Simulation summary

1. reaction Cu(hfac)2* → Cu(hfac)* + hfac* on Al-terminated θ-CuAl2(001) precovered with 21.9 Cu per nm², 1.83 nm² cell, hfac: hexafluoroacetylacetonate: rev-vdW-DF2 (remark: this method missed its lab check on clean surfaces' barriers; the surface itself rearranges; the layer rearranges into a lower form than its reference; it may split as it lands; counts from the reactant's rearranged layer; the layer is metastable; only an estimate, as no saddle converged) barrier height from the adsorbed reactant to the transition state 0.46 eV
2. reaction Sc(acac)3* → Sc(CH3C(O)CHC(CH2)O)(acac)2* + H* on Al/Sc-terminated Al3Sc(111) precovered with 4.9 CH3 per nm², 2.03 nm² cell, acac: acetylacetonate: optB88-vdW//rev-vdW-DF2 (remark: the same calculation in rev-vdW-DF2 missed its lab check on clean surfaces' barriers) barrier height from the adsorbed reactant to the transition state 1.12 eV
3. elementary step SiHI3* → SiI3* + H* at the Co/Si-terminated (110) surface of CoSi2: r²SCAN+rVV10//rev-vdW-DF2 (remark: the same calculation in rev-vdW-DF2 missed its lab check; it probably has a faster way to split; the saddle is mainly another motion than the bond's breaking) barrier height from the adsorbed reactant to the transition state 0.35 eV, transition-state energy relative to the gas-phase reactant -0.87 eV
4. reaction Rh(acac)(cod)* → Rh(cyclo[CH2CH2CHCHCH2CHCHCH])(acac)* + H* on Rh(111) precovered with 5.7 CO per nm², 1.57 nm² cell, acac: acetylacetonate, cod: 1,5-cyclooctadiene: RPBE//rev-vdW-DF2 (remark: the reactant is unbound in this method, so this means little) barrier height from the adsorbed reactant to the transition state 1.11 eV
5. *SiF2(CH3)2 → *SiF(CH3)2 + *F over Pt(111): r²SCAN+rVV10//rev-vdW-DF2 (remark: the same calculation in rev-vdW-DF2 missed its lab check) barrier height from the adsorbed reactant to the transition state 1.17 eV, transition-state energy relative to the gas-phase reactant 0.63 eV
6. reaction Ru(CH2CHCHCH2)(PhEt)* → Ru(cyclo[C(CH2CH2)CHCHCHCHCH])(CH2CHCHCH2)* + H* on Ru(10-15) precovered with 1.2 PhEt per nm², 1.69 nm² cell, PhEt: ethylbenzene: rev-vdW-DF2 (remark: this method missed its lab check on clean surfaces' barriers; an adsorbate's ring lies on the surface, and has nearly left its metal; the barrier may be too high, as the path starts above the reactants' lowest state) barrier height from the adsorbed reactant to the transition state 0.96 eV
7. the reaction Ru(Me-amd)2(CO)2* → Ru(CH3NC(CH3)NCH2)(Me-amd)(CO)2* + H* on Al-terminated RuAl(100) precovered with 4.3 C2H5 per nm², 1.61 nm² cell, Me-amd: N,N'-dimethylacetamidinate: optB88-vdW//rev-vdW-DF2 (remark: the same calculation in rev-vdW-DF2 missed its lab check on clean surfaces' barriers) barrier height from the adsorbed reactant to the transition state 1.60 eV, transition-state energy relative to the gas-phase reactant 0.32 eV
8. *CH2CHCHCH2 → *CH2CHCHCH + *H over Ir(100): RPBE//rev-vdW-DF2 barrier height from the adsorbed reactant to the transition state 0.49 eV, transition-state energy relative to the gas-phase reactant -1.24 eV